{"compound": "SiH2I2 adsorbed on Ni-terminated δ-Ni2Si(100) (axes b < a < c) precovered with 5.7 Cl per nm²", "system": "1.05 nm² cell", "method": "rev-vdW-DF2", "remark": "an adsorbed state may be short-lived; it may split as it lands", "shortest adsorbate-to-substrate I–Ni bond distance [Å]": 2.56, "shortest adsorbate-to-substrate Si–Ni bond distance [Å]": 2.23, "shortest adsorbate-to-substrate H–Ni bond distance [Å]": 1.51, "length of the longest I-Si bond within the adsorbed species [Å]": 2.69, "length of the longest Si-H bond within the adsorbed species [Å]": 1.82}